Compound & Space group & System & Functional & Electron affinity [eV] \\
\hline
LaAgZnAs2 (lanthanum silver zinc arsenide) & No. 156 & (10-12)-oriented surface, outermost layer As, subsurface Zn, from the bulk band edges & r²SCAN & 3.68 \\
palmierite-type Sr3V2O8 & - & (0001)-oriented surface, outermost layer Sr, subsurface 3 O, from the bulk band edges & HSE & 0.09 \\
Ba3SiS5 & No. 62 & (011)-oriented surface, outermost layer S, subsurface Ba, from the bulk band edges & r2SCAN+rVV10 & 1.08 \\
Cu4CdZnSn2S8 & P-42m & (110) surface, ending in Cu4S4 over CdZnSn2S4, from the bulk band edges & HSE & 5.12 \\
Ag5InF8 (silver indium fluoride) & No. 12 & (001)-oriented surface, outermost layer a half-occupied layer of Ag, subsurface F, from the bulk band edges & r²SCAN & 5.56 \\
KEuPdO3 (potassium europium palladium oxide) & No. 12 & (100)-oriented surface, outermost layer O, subsurface EuO, from the bulk band edges & r²SCAN & 3.14 \\
GaAlSb2 (gallium aluminum antimonide) & No. 160 & (11-20)-oriented surface, outermost layer GaAlSb2, subsurface GaAlSb2, from the bulk band edges & HSE & 3.95 \\
Ag2HgGeS4 & No. 121 & (112)-oriented surface, outermost layer S, subsurface Ag2HgGe, from the bulk band edges & HSE & 6.04 \\
NbP2S8 & P-4n2 & (101) surface, ending in S (out of PS) over P, from the bulk band edges & r²SCAN & 4.02 \\
NaAlF4 (sodium aluminum fluoride) & No. 63 & (001)-oriented surface, outermost layer a half-occupied layer of F, subsurface NaAlF, from the bulk band edges & HSE & 2.22 \\
Ag3AuS2 (silver gold sulfide) & No. 155 & (10-11)-oriented surface, outermost layer Ag, subsurface S, from the bulk band edges & r²SCAN & 4.36 \\
RbCaBr3 (rubidium calcium bromide) & No. 62 & (100)-oriented surface, outermost layer 2 Br, subsurface Rb, from the bulk band edges & r2SCAN+rVV10 & 2.27 \\
Ti2Pt2GaSb (titanium platinum gallium antimonide) & No. 122 & (112)-oriented surface, outermost layer Ti, subsurface Ti and 2 Pt, from the bulk band edges & r²SCAN & 2.94 \\
CuGeO3 & R-3 & (10-11) surface, ending in Cu over 2 O, from the bulk band edges & HSE & 3.44 \\
CdAl4O7 (cadmium aluminum oxide) & No. 15 & (100)-oriented surface, outermost layer a half-occupied layer of CdO, subsurface AlO2, from the bulk band edges & HSE & 2.73 \\
MgCdTe2 (magnesium cadmium telluride) & No. 8 & (11-3)-oriented surface, outermost layer MgCdTe2, subsurface MgCdTe2, from the bulk band edges & r2SCAN+rVV10 & 3.79 \\
Mg2V2O7 (magnesium vanadium oxide) & No. 15 & (011)-oriented surface, outermost layer 2 O, subsurface O, from the bulk band edges & HSE & 4.58 \\
In4Sn3O12 (indium tin oxide) & No. 1 & (01-1)-oriented surface, outermost layer 2 O, subsurface O, O and O, from the bulk band edges & HSE & 5.30 \\
ilmenite-type NiTiO3 & - & (01-12)-oriented surface, outermost layer O, subsurface O and NiTi, from the bulk band edges & HSE & 2.97 \\
Zn3GaAlSe6 (zinc gallium aluminum selenide) & No. 146 & (11-20)-oriented surface, outermost layer Zn2Se2 (out of Zn2Se3), subsurface GaAlSe3, from the bulk band edges & HSE & 3.77 \\
Fe(TeO3)F & No. 14 & (011)-oriented surface, outermost layer F, subsurface F and TeO, from the bulk band edges & r2SCAN+U & 5.44 \\
Cs2Li3I5 (cesium lithium iodide) & No. 12 & (31-1)-oriented surface, outermost layer Li, subsurface Cs, from the bulk band edges & r2SCAN+rVV10 & 1.08 \\
vacancy-ordered double perovskite Cs2TeBr6 & Fm-3m & (111) surface, ending in CsBr3 over Te, from the bulk band edges & r2SCAN+rVV10 & 3.95 \\
NaAu(CN3S2)2·3H2O & No. 2 & (100)-oriented surface, outermost layer HO (out of NSHO2), subsurface 2 H (out of N2H2), 2 N (out of N2H2), NSO (out of NSHO2) and N, from the bulk band edges & HSE & 3.25 \\
BaTeO3 & P21/m & (010) surface, ending in O over BaTeO, from the bulk band edges & HSE & 2.61 \\
Sr3Al4O9 & P-1 & (010) surface, ending in O over Al, from the bulk band edges & r²SCAN & 2.09 \\
Ca3Al2TiO8 & P21 & (001) surface, ending in Ca2O2 over 2 O, from the bulk band edges & HSE & 0.64 \\
SrCu2SiS4 & I-42m & (001) surface, ending in half a plane of Cu over 2 S, from the bulk band edges & HSE & 3.13 \\
NaNb3O8 (sodium niobium oxide) & No. 72 & (110)-oriented surface, outermost layer O, subsurface O and 2 O, from the bulk band edges & r²SCAN & 5.66 \\
FeSi64 (iron silicide) & No. 215 & (110)-oriented surface, outermost layer 16 Si, subsurface 16 Si and 16 Si, from the bulk band edges & r²SCAN & 4.74 \\
CsAuF6 (cesium gold fluoride) & No. 148 & (10-10)-oriented surface, outermost layer F, subsurface a half-occupied layer of F and F, from the bulk band edges & HSE & 5.92 \\
BaAl4Sb2O12 & No. 87 & (100)-oriented surface, outermost layer a half-occupied layer of Ba, subsurface 2 O, from the bulk band edges & r²SCAN & 2.16 \\